YSc2N3 [P-3m1], -2.4% biaxial strain in the (0001) plane, other dimensions held
functional: PBE
lowest q = 0 optical phonon frequency ν_opt (minus sign if imaginary): 155.3 cm-1

ordered Hf0.25Ti0.75O2 [No. 21], +2.4% uniaxial strain along [010]
functional: GFN1-xTB (tight binding)
remark: doubtful
conduction-band effective mass: 1.22 m_e